Calculated properties

Q: What does rev-vdW-DF2 give for Tl4RbBr5 [Immm]?
A: The density is 5.78 g/cc and the ΔE vs. competing phases is 3 meV atom⁻¹.

Q: What does r2SCAN+rVV10 give for Bi2AuRb5 [P63/mmc]?
A: The net magnetization is 0.0 μB per atom.

Task: estimate the r2SCAN+U result for V2RbO5 [P1].
Answer: enthalpy of formation -2.4 eV/atom

Q: What does r2SCAN+U give for Mn5Cu3O12 [Im-3]?
A: The enthalpy of formation is -1.5 eV/atom.

Q: What does r²SCAN give for SrLi2GeSe4 [I-42m]?
A: The net magnetization is 0.0 μB per atom.

Q: What does r2SCAN+U give for CrAl2Zn3O8 [C2/m]?
A: The density is 5.15 g/cc and the ΔE vs. competing phases is 34 meV atom⁻¹.

Task: estimate the r²SCAN result for V2LiKO6 [I-4].
Answer: net magnetization 0.0 μB per atom

Task: estimate the r2SCANh result for InNaF4 [I41/amd].
Answer: computed bandgap 5.7 eV

Q: What does RPBE against the same mixture give for K2Be5C3N8 [Pmm2] (compare: mixture)?
A: The E_RPBE(compound) − E_RPBE(competing-phase mixture) is -35 meV atom⁻¹.

Task: estimate the r2SCAN+rVV10 result for LuTlSe2 [P63/mmc].
Answer: computed bandgap 1.1 eV

Task: estimate the r²SCAN result for V2RbCsF6 [P-6m2].
Answer: density 4.18 g/cc, ΔE vs. competing phases 45 meV atom⁻¹ and crystal binding energy relative to isolated atoms 4.64 eV/atom

Task: estimate the HSE result for BaXeF8 [I-4].
Answer: computed bandgap 5.1 eV